Computed values

We ran DFT-PBEsol on half-Heusler ZrNiSn (F4̄3m) (+1% isotropic strain within the (001) plane) and found that its energy difference ΔE with respect to the unstrained lattice is 3.196 meV atom⁻¹ and its mean in-plane stress σ∥ (positive = tensile) is 2.773 GPa.
When GeSi₃ (Fmm2) (+2% isotropic strain within the (100) plane) is calculated with GFN1-xTB (tight binding) (remark: doubtful: so small a gap may close between the k-points), the calculated energy gap is 0.02 eV.